Calculated properties

With PBE, we obtain for the orthorhombic ordered NiGe0.5Si0.5 (010) surface (space group Pmc21) (film thickness 16.9 Å) a density of states within about 0.2 eV of the Fermi energy of 0.428 states/eV per atom.

With LDA, we obtain for the orthorhombic PdNiSi2 (100) surface (space group Pmn21) (film thickness 6.8 Å) a density of states within about 0.2 eV of the Fermi energy of 0.418 states/eV per atom.

Calculations on the trigonal MnFeTe2 (10-10) surface (space group P-3m1) (film thickness 3.6 Å) with PBE yield a density of states within about 0.2 eV of the Fermi energy of 0.922 states/eV per atom, a spin polarisation near the Fermi level of -42.97 % and a maximum spin magnetic moment on a single atom of 3.752 μB.

Calculations on the (001) surface of W2Mo (space group I4/mmm) (14.2 Å film) with r2SCAN yield a density of states within about 0.2 eV of the Fermi energy of 0.785 states/eV per atom.

Calculations on a (101) film of TiSb2 (about 11 Å thick, with Pb for the outermost Sb) with PBE yield a density of states within about 0.2 eV of the Fermi energy of 0.644 states/eV per atom.

Calculations on the (11-20) surface of delta-WN (space group P-6m2) (7.2 Å film) with PW91 yield a density of states within about 0.2 eV of the Fermi energy of 0.642 states/eV per atom.

Calculations on the tetragonal Cu2Al3 (101) surface (space group I4/mmm) (film thickness 5.4 Å) with PBEsol yield a density of states within about 0.2 eV of the Fermi energy of 0.482 states/eV per atom.

With PBE, we obtain for the hafnium indium carbide MAX phase (10-10) surface (film thickness 11.5 Å) a density of states within about 0.2 eV of the Fermi energy of 0.537 states/eV per atom.

With PBE, we obtain for a (001) film of nickel monosilicide (≈11 Å thick, Si → Ge substitution at the outermost Si sites) a density of states within about 0.2 eV of the Fermi energy of 0.396 states/eV per atom.

Calculations on the (001) surface of Ta2CrSi6 (space group C222) (19.4 Å film) with r²SCAN+rVV10 (remark: doubtful) yield a density of states within about 0.2 eV of the Fermi energy of 0.477 states/eV per atom.

With r2SCAN, we obtain for the (001) surface of In (space group I4/mmm) (15.7 Å film) a density of states within about 0.2 eV of the Fermi energy of 0.451 states/eV per atom.

Calculations on the monoclinic CoMoGe2 (100) surface (space group P21) (film thickness 9.6 Å) with PBEsol yield a density of states within about 0.2 eV of the Fermi energy of 0.778 states/eV per atom.

With PBEsol, we obtain for β-MnO2 (space group P42/mnm) (remark: not the ground state; doubtful) a density of states within about 0.2 eV of the Fermi energy of 0.213 states/eV per atom and a spin polarisation near the Fermi level of 34.46 %.

With PBEsol, we obtain for the (100) surface of Cs2NF (space group Imm2) (3.7 Å film) (remark: doubtful) a density of states within about 0.2 eV of the Fermi energy of 0.362 states/eV per atom.

Calculations on HfCu (space group Pm-3m) with PW91 yield a density of states within about 0.2 eV of the Fermi energy of 1.509 states/eV per atom and an average Fermi velocity of 2.491 10⁵ m/s.

Calculations on a (010) film of Pt2GeSi (about 12 Å thick (on the ordered crystal's own axes)) with PBEsol yield a density of states within about 0.2 eV of the Fermi energy of 0.442 states/eV per atom.